Calculated properties

Li2VGeO5 (space group P4/nmm), Bi substituting for Ge, 1 in 4 / DFT-r2SCAN / length of lattice vector a 6.591 Å / length of lattice vector c 4.598 Å / ⟨d⟩ from the doped site to its 4 NNs 2.221 Å / relative change in volume per atom 4.677 %
monoclinic Mg$_{2}$TaN$_{3}$ (space group No. 15), (110)-oriented surface, 5.0 Å film / HSEsol (remark: doubtful: it includes the strain energy of another functional's geometry) / specific surface energy 1.55 J m-2
monoclinic Ag$_{3}$In$_{2}$GaSe$_{6}$ (space group No. 5) / B3PW91 / calculated maximum gap around the Fermi energy 1.395 eV / calculated E$_{gap}$ (HOMO-LUMO) 1.395 eV
MnBiS2Br (space group C2/m) / DFT-HSE06 (remark: not the ground state) / total magnetic moment per atom 1.00 Bohr magnetons per atom
hexagonal Ni$_{2}$Mo$_{3}$O$_{8}$ (space group No. 186), Al$_\text{Ni}$ (4-fold site), 1 in 4 / DFT-PBEsol / total spin magnetic moment of the cell 5 Bohr magnetons / largest local magnetic moment (spin contribution) 1.452 Bohr magnetons
rhombohedral Ga$_{6}$AsSb$_{5}$ (space group No. 146), Si$_\text{Ga}$ (site 4 of 4), 1 in 12 / vdW-DF2 (remark: doubtful: it includes the strain energy of another functional's geometry) / substitution energy E$_{sub}$ 1.17 eV
rhombohedral Sc$_{3}$Ni$_{8}$In (space group No. 160), neutral V$_\text{Ni}$ (site 1 of 4), 36-atom cell / HISS / N(E) within ~0.4 eV of E$_{F}$ 0.472 states/eV per atom
monoclinic InAl$_{3}$GaSb$_{5}$ (space group No. 8) / r2SCANh / calculated E$_{g}$ 1.45 eV
infinite-layer LaNiO$_{2}$ / r2SCAN+rVV10 / N(E) within ~0.4 eV of E$_{F}$ 0.131 states/eV per atom / spin polarization near the Fermi level 50.37 % / largest local magnetic moment (spin contribution) 0.940 Bohr magnetons
orthorhombic RbAuCdS$_{2}$ (space group No. 54), neutral V$_\text{S}$, 40-atom cell, from the pure elements / DFT-PBEsol / formation energy E$_{f}$ 1.92 eV
monoclinic YInSe$_{3}$ (space group No. 11), (100)-oriented surface, 20.9 Å film / DFT-r2SCAN / mean nearest-neighbour distance 2.647 Å / vertical distance between the film's topmost and bottommost nuclei 18.96 Å / separation of the closest pair of atoms 2.518 Å
c-BN, Co$_\text{B}$, 3.7% Co / DD-RSH-CAM (remark: doubtful) / calculated maximum gap around the Fermi energy 3.683 eV; vs measured: undoped BN (zincblende, F-43m): band gap 6.36 eV (298 K)